Simulation summary

| formula | symmetry | theory | result |
|---|---|---|---|
| lanthanum copper oxide La2Cu2O5 | #2 | r2SCAN+U | magnetic moment 0.00 μB per atom |
| CsCuZnTiS4 | #3 | HSEsol | computed band gap 2.01 eV |
| uranium cobalt carbide UCoC2 | #129 | r2SCAN, at 300 K with vibrations | volume at 300 K with vibrations by r2SCAN 11.18 Å³ per atom |
| Mg2GaSbN4 | #82 | DFT (r2SCAN) | density 4.77 g/cm³; energy above competing phases 11 meV/atom; cohesive energy 4.05 eV/atom |